| formula | case | functional | remark | result |
|---|---|---|---|---|
| amorphous oxide of Ga and Zn in the atomic ratio 5:1 | Ga atom (with a share of the trapped electrons; neighbours O at 1.91, 1.91 and 1.92 Å; nearest metal Zn at 2.48 Å; 1.78 Å from the defect) at an O vacancy holding one H (charge -1; as H on metal; the missing O was bonded to 2 Ga and 2 Zn; nearest metals Zn at 1.6 Å, Ga at 1.8 Å, Ga at 2.1 Å, Zn at 2.2 Å and Ga at 3.2 Å) | r2SCAN meta-GGA | a learned potential made the glass; metals trap two of the electrons | ns(defect) − ns(no defect) within the same atom's sphere 0.16 |
| cubic SrTiO3 (Pm-3m) doped with Ta on 12.5% of the Ti sites (2.1×10²¹ cm⁻³) | regularly spaced neutral dopants, constrained to the pristine r2SCAN cell, no SO coupling | HSE06 on r²SCAN geometries | not checked against measurements; forms that distort the whole host were lower | E − E_VBM of the second-lowest majority-spin Ta d level in the conduction band, band average 6.75 eV; lower edge of the second-lowest majority-spin Ta d resonance in the conduction band relative to the valence band maximum 6.74 eV; upper band edge of the 2nd-lowest Ta d level (majority spin) in the CB above the VB edge 6.76 eV; occupied fraction of the second-lowest majority-spin Ta d-like level in the CB 0.0 %; Ta character of the second-lowest majority-spin Ta d resonance in the conduction band 49 % |
| amorphous-phase Hf2Si2O5N2 | reaction Hf-N + H2 → Hf-H + H-N of one molecule with one Hf-N bond, for one representative 2.41 Å Hf–N bond, attacked Hf coordinated by 5 O and 3 N, leaving N by 2 Si and 2 Hf, at 90°, 97° and 129° to the breaking bond | PBE0-D3(BJ) on r²SCAN+rVV10 geometries | a learned potential made the glass; the attacked bond doesn't fully break; the search may have missed a lower form; the product is barely a minimum | calculated zone-centre energy gap of the cell at the product geometry 5.04 eV |
| Cl-adsorbed GaAs(110) (θ = 8.9 Cl/nm², initially adsorbate-free surface) | surface unit cell of 1.35 nm² | r²SCAN+rVV10 | a rebuilt layer, which a real surface needn't reach; this method missed its lab check on level shifts | HOMO level of the slab's upper half relative to vacuum -6.98 eV; vacuum-referenced CBM projected on the upper half of the slab -5.01 eV |